According to r2SCAN+U, MnP2O7 (P21/c, #14) has an effective density of states in the valence band at 300 K of 3.7e+20 cm⁻³, a spacing between the uppermost valence band and the next one of like spin of 0.00 eV and an energy separation between the spin-up and spin-down valence-band maxima of 0.04 eV. At the r2SCAN level, Mg2Ag9Al4 (P-3m1, #164) shows a plasma frequency of 7.30 eV, a √⟨v_F²⟩ of 12.0 ×10⁵ m/s, a resistivity–mean free path product (ρλ) of 11.4 ×10⁻¹⁶ Ω m², a plasma frequency along the direction where it is lowest of 6.93 eV, a maximum plasma energy ħω_p of 7.48 eV and a resistivity scaling figure of merit ρλ for the best axis of 10.9 ×10⁻¹⁶ Ω m².